DFT results

HfTiO<sub>6</sub> (space group #6) was studied in HSE06+D3(BJ), where its calculated band gap equals 3.90 eV.

Within r2SCAN+rVV10, Ba<sub>2</sub>SnI<sub>6</sub> (space group #12) is found to have a calculated band gap of 2.42 eV.

rhombohedral Ti2SSeTe2 (space group R3m, no. 160) was studied in DFT-HSE06, where its calculated band gap equals 0.78 eV.

Ga<sub>5</sub>P<sub>3</sub>Sb<sub>2</sub> (space group #119) was studied in BEEF-vdW, where its calculated band gap equals 0.16 eV.